Simulation summary

Mo3WS6Te2 in Imm2, under biaxial strain of +1.5% in the (010) plane by rev-vdW-DF2 → volume per atom 20.6 Å^3/atom
CdAs in Fm-3m by PET-MAD-S 1.6 (machine-learned potential) → total energy with respect to the Pbca structure 235.7 meV atom⁻¹
MoW2Si6 in C2/m, under biaxial strain of +1% in the (010) plane by r2SCAN → volume per atom 13.6 Å^3/atom
SnTiCa2O6 in P4/mmm, cell parameters taken from Pb2TiSnO6 by MACE-MPA-0 (machine-learned potential) (remark: without LO-TO splitting) → ω_max(Γ) 732 1/cm
Pb3SnC4 in P3m1 by MACE-MPA-0 (machine-learned potential) → single-crystal elastic constant C44 35.64 GPa
Na6SiWO8 in P2, -1% biaxial strain in the (100) plane by r2SCAN (remark: doubtful) → hole conductivity effective mass (directional harmonic mean) 3.201 m_0
Al2GaInO6 in R3, uniaxially strained by +3% along [11-20] by PBEsol (remark: doubtful) → hole conductivity effective mass (directional harmonic mean) 1.624 m_0
In4GaScN6 in Cm by PBEsol → formation energy -0.41 eV atom⁻¹